Computed values

Q: What does r²SCAN give for GdBi2O4F (P4/mmm)?
A: The magnitude of m_s(Gd) with SOC is 6.85 μ_B.

Q: What does r²SCAN+U give for Eu2O6WYb (C2/m, #12)?
A: The magnitude of m_s(Eu) with SOC is 6.55 μ_B, the magnitude of m_s(Yb) with SOC is 0.49 μ_B, the magnitude of m_s(W) with SOC is 0.47 μ_B and the total spin magnetic moment with spin-orbit coupling is 14.02 μB per formula unit.

Task: estimate the r²SCAN result for As6FeIr (C2/m, #12).
Answer: magnitude of m_s(Fe) with SOC 1.23 μ_B

Q: What does r²SCAN give for Li2S6Ti2U (C2/m, #12)?
A: The magnitude of m_s(U) with SOC is 1.73 μ_B, the magnitude of m_s(Ti) with SOC is 0.75 μ_B and the total spin magnetic moment with spin-orbit coupling is 3.89 μB per formula unit.

Task: estimate the r²SCAN+rVV10 result for BaLaSb (I4/mmm).
Answer: magnitude of m_s(La) with SOC 0.39 μ_B and total spin magnetic moment with spin-orbit coupling 0.82 μB per formula unit

Q: What does r²SCAN+U give for O4TaW (Cmmm, #65)?
A: The magnitude of m_s(W) with SOC is 1.43 μ_B.

Task: estimate the r²SCAN+rVV10 result for ClI3Pa (C2/m, #12).
Answer: magnitude of m_s(Pa) with SOC 0.90 μ_B

Task: estimate the r²SCAN result for Ac2NpO8U (P-1, #2).
Answer: magnitude of m_s(U) with SOC 0.81 μ_B, magnitude of m_s(Np) with SOC 1.71 μ_B and total spin magnetic moment with spin-orbit coupling 2.82 μB per formula unit

Q: What does r²SCAN give for Bi2MoO8Pa (Cmmm, #65)?
A: The magnitude of m_s(Mo) with SOC is 0.43 μ_B.

Task: estimate the r²SCAN result for Zr5FeSb3 (P63/mcm).
Answer: magnitude of m_s(Fe) with SOC 2.41 μ_B

Q: What does r²SCAN give for LiCuPa2S5 (Cmc21)?
A: The magnitude of m_s(Pa) with SOC is 0.62 μ_B.

Task: estimate the r²SCAN result for LiAc2IrO6 (P21/c).
Answer: magnitude of m_s(Ir) with SOC 0.75 μ_B and total spin magnetic moment with spin-orbit coupling 1.81 μB per formula unit

Q: What does r²SCAN give for PaFeH5 (Immm)?
A: The magnitude of m_s(Pa) with SOC is 0.45 μ_B and the magnitude of m_s(Fe) with SOC is 0.65 μ_B.

Task: estimate the r²SCAN+U+rVV10 result for NiPt2F11 (Ibam).
Answer: magnitude of m_s(Ni) with SOC 1.79 μ_B, magnitude of m_s(Pt) with SOC 0.05 μ_B and total spin magnetic moment with spin-orbit coupling 2.24 μB per formula unit

Task: estimate the r²SCAN result for Al7Au3Yb (R-3c, #167).
Answer: magnitude of m_s(Yb) with SOC 0.20 μ_B

Q: What does r²SCAN give for HfNa2O6Re (I4/m, #87)?
A: The magnitude of m_s(Re) with SOC is 0.07 μ_B and the total spin magnetic moment with spin-orbit coupling is 0.17 μB per formula unit.